r²SCAN run on MgCd2O3 [Cc] finished: modulus of rigidity = 25.6 GPa, Young's modulus E = 71.4 GPa, Poisson ratio (ν) = 0.39, density = 5.63 g/cm3, bulk modulus = 112 GPa, universal anisotropic index = 2.5
r2SCAN+U run on trigonal CoBPO4(OH)2 [P3121] finished: Co 3d electron count per atom (filled states) = 7.2, band center ε_3d − E_VBM of occupied Co states = -2.06 eV, H 1s electron count per atom (filled states) = 0.3, band center ε_1s − E_VBM of occupied H states = -7.21 eV, B 2p electron count per atom (filled states) = 1.1, band center ε_2p − E_VBM of occupied B states = -6.96 eV